rev-vdW-DF2 gives the reaction Ru(C2H5)Cp(CO)2* + O* → Ru(cyclo[CCHCHCHCH])(C2H5)(CO)2* + OH* on Ru(0001) precovered with 5.0 O per nm² (1.59 nm² cell) (remark: this method missed its lab check on clean surfaces' barriers; the clean surface's cell may differ in width) a ΔEa,app (covered − clean), with gas-phase reference states of 0.89 eV. RPBE//rev-vdW-DF2 gives the surface step MoF5* + B* → MoF4* + BF* on an Mo(110) slab carrying 23.2 preadsorbed B atoms per nm² (1.12 nm² surface supercell) (remark: the barrier may be too high, as the path starts above the reactants' lowest state; only an estimate, as no saddle converged) a ΔEa,app (covered − clean), with gas-phase reference states of 0.95 eV. rev-vdW-DF2 gives the reaction Si2H6* → SiH3SiH2* + H* on Si-terminated CoSi2(111) precovered with 5.4 SiCl per nm² (1.12 nm² surface supercell) (remark: this method missed its lab check on clean surfaces' barriers; the clean surface's value is doubtful; it binds differently on the clean surface) a ΔEa,app (covered − clean), with gas-phase reference states of 0.73 eV. r2SCAN+rVV10//rev-vdW-DF2 predicts that the reaction AlCl* → Al* + Cl* on Al/Ni-terminated NiAl(110) precovered with 10.7 O per nm² (0.94 nm² cell) (remark: the same calculation in rev-vdW-DF2 missed its lab check on clean surfaces' barriers; the surface itself rearranges; only an estimate, as no saddle converged; the clean surface's value is doubtful) has a ΔEa,app (covered − clean), with gas-phase reference states of -1.67 eV. RPBE//rev-vdW-DF2 predicts that H2O(ads) → OH(ads) + H(ads) on MoSi2(112) (tetragonal, Si termination, O precoverage 12.1 nm⁻²) (1.24 nm² surface supercell) (remark: the layer has a lower arrangement that the search missed; the surface itself rearranges; may include a further rebuilding of the surface) has a ΔEa,app (covered − clean), with gas-phase reference states of -0.31 eV. optB88-vdW//rev-vdW-DF2 predicts that the reaction Ir(MeCp)(cod)* → Ir(cyclo[C(CH2)CHCHCHCH])(cod)* + H* on Ir(111) precovered with 1.2 (MeCp) per nm² (1.61 nm² cell, cod: 1,5-cyclooctadiene) (remark: the same calculation in rev-vdW-DF2 missed its lab check on clean surfaces' barriers; it binds differently on the clean surface) has a ΔEa,app (covered − clean), with gas-phase reference states of 0.32 eV. rev-vdW-DF2 predicts that the bond-breaking step HCOOH* → COOH* + hydrogen adatom on rhodium (111) with a preadsorbed CO density of 6.0 nm⁻² (1.01 nm² surface supercell) (remark: this method missed its lab check on clean surfaces' barriers; the clean surface's value is doubtful) has a ΔEa,app (covered − clean), with gas-phase reference states of -0.16 eV. RPBE//rev-vdW-DF2 gives the reaction Al(CH3)3* → Al(CH3)2* + CH3* on Al-terminated θ-CuAl2(001) precovered with 1.6 dmap per nm² (1.83 nm² cell, dmap: 1-dimethylamino-2-propoxide) (remark: the layer rearranges into a higher form than its reference, and a lower one may exist; the clean surface's cell may differ in width; the top lies below the separated reactants or products) a ΔEa,app (covered − clean), with gas-phase reference states of 0.15 eV. RPBE//rev-vdW-DF2 predicts that the reaction Ni(acac)2* + H* → Ni(acac)* + Hacac* on Ni/Si-terminated NiSi(111) precovered with 2.6 H per nm² (1.54 nm² cell, Hacac: acetylacetone (enol), acac: acetylacetonate) (remark: only an estimate, as no saddle converged; it binds differently on the clean surface; the clean surface's cell may differ in width; the clean surface's value is doubtful) has a ΔEa,app (covered − clean), with gas-phase reference states of 1.59 eV. RPBE//rev-vdW-DF2 gives bond cleavage in Co(CH2CHCH2)(CO)3* yielding Co(CH2CHCH)(CO)3* and H* on the Co/Si-terminated (100) facet of CoSi decorated with Si adatoms at 14.1 nm⁻² (1.56 nm² surface supercell) (remark: the surface itself rearranges; the clean surface was searched harder than the layer; the clean surface's cell may differ in width; it binds differently on the clean surface) a ΔEa,app (covered − clean), with gas-phase reference states of 1.11 eV. RPBE//rev-vdW-DF2 gives the reaction RhH(PF3)4* → RhH(PF3)3* + PF3* on Si-terminated MnP-type RhSi(011) (axes b < a < c) precovered with 5.1 I per nm² (1.58 nm² cell) (remark: the layer rearranges into a higher form than its reference, and a lower one may exist; the search may have missed a lower arrangement of the layer; the clean surface was searched harder than the layer; it binds differently on the clean surface) a ΔEa,app (covered − clean), with gas-phase reference states of 1.29 eV.